Calculated properties

1. HfTi3C2N2 (Pmmm), neutral Hf vacancy, 32-atom cell: r²SCAN average outward breathing displacement of the defect's nearest neighbours 0.041 Å, maximum host-atom displacement Δr_max 0.094 Å
2. antifluorite Rb2O (Fm-3m), (110) surface, 19.0 Å film: r²SCAN IP 2.17 eV
3. CoMn8 (I4/mmm, No. 139): GGA-PBEsol (remark: not the ground state; doubtful) a 7.327 Å, length of lattice vector c 3.449 Å, density ρ 8.939 g/cm3, mean nearest-neighbour (NN) spacing 2.422 Å, min. internuclear distance 2.421 Å
4. AlPt2Co3 (P4/mmm, No. 123): GGA-PBEsol heat of formation -0.19 eV per atom
5. Ca4GeTe5 (I4/mmm, No. 139): r²SCAN median optical excitation energy 3.699 eV
6. Rh6MnNb (P4/mmm, No. 123), Hf substituting for Nb, 1 out of 4: PET-OMat-S (machine-learned potential) substitutional energy -0.73 eV
7. Sn2V2S5Se3 (Cm, No. 8), 2D sheet, N = 2 layers: r2SCAN+D3(BJ) mean nearest-neighbour (NN) spacing 2.452 Å, separation of the outermost nuclei along the surface normal 8.916 Å, average spacing between adjacent layers 5.915 Å
8. Ga6Al2Se5S3 (P3m1): LDA computed largest gap near EF 0.985 eV, computed energy gap between occupied and unoccupied states 0.985 eV